First-principles data

CaAl2S4 (calcium thioaluminate) (I-4, No. 82) by DD-RSH-CAM → calculated DD-RSH-CAM direct–fundamental gap difference Eg,dir − Eg 0.00 eV
K2InCl3 (Cmmm, No. 65) by DD-RSH-CAM with spin-orbit coupling → calculated DD-RSH-CAM direct–fundamental gap difference Eg,dir − Eg 0.23 eV